* alpha-silicon nitride, -1% biaxial strain in the (11-20) plane: GFN1-xTB (tight binding) electron effective mass 0.86 electron masses; vs experiment: Si3N4 (amorphous): electron mass = 0.5 m_e (film, approximate value)